Calculated properties

Formula & Symmetry & Case & Functional & Remark & Result \\
\hline
cobalt metal (Co) & Fm$\bar{3}$m, #225 & C-O pair (interstitial C and interstitial O), 108-site supercell & r2SCAN & not checked against measurements; r2SCAN overstates cobalt's moment & binding energy E$_b$ in the most energetically favorable arrangement identified (positive values indicate attraction) 0.034 eV \\
elemental ruthenium (Ru) & P6$_3$/mmc, #194 & Mn-C pair (Mn on Ru's site and interstitial C), 96-site supercell & r2SCAN & not checked against measurements; the functionals find different magnetic states & binding energy E$_b$ in the most energetically favorable arrangement identified (positive values indicate attraction) 0.311 eV \\
Mo & Im-3m & Cu-F pair (Cu on Mo's site and F off-centre on a vacant Mo site), 108-site supercell & RPBE on rescaled r2SCAN geometries & the same calculation in r2SCAN missed its lab check on indium's pairs in Cu and Ag; may include binding to the vacancy beside F; the interaction reaches far, so further shells and periodic images may matter & binding energy E$_b$ in the most energetically favorable arrangement identified (positive values indicate attraction) 0.507 eV \\
ruthenium monoaluminide (RuAl) & Pm$\bar{3}$m, #221 & N-O pair (interstitial N and interstitial O), CsCl type structure, 108-site supercell, 4.22 Å apart, sharing 1 host neighbour, N beside 2 Al and 4 Ru, O beside 2 Al and 3 Ru & PBEsol on rescaled r2SCAN geometries & not checked against measurements; the interaction reaches far, so further shells and periodic images may matter & binding energy (positive for attraction) -0.094 eV \\
NiSi & Pnma & H-O pair (interstitial H and O off-centre on a vacant Ni site), MnP type structure, 96-site supercell, 2.02 Å apart, sharing no host neighbours, H beside 1 Ni and 2 Si, O beside 3 Si & RPBE on rescaled r2SCAN geometries & not checked against measurements; may include binding to the vacancy beside O & binding energy (positive for attraction) 0.394 eV \\
copper (Cu) & Fm$\bar{3}$m, #225 & Ru-Ti pair (Ru on Cu's site and Ti on Cu's site), 108-site supercell, 2.34 Å apart, on lattice sites 2.53 Å apart, sharing 4 host neighbours & RPBE on rescaled r2SCAN geometries & the same calculation in r2SCAN missed its lab check on indium's pairs in Cu and Ag; the interaction reaches far, so further shells and periodic images may matter & binding energy (positive for attraction) 0.806 eV \\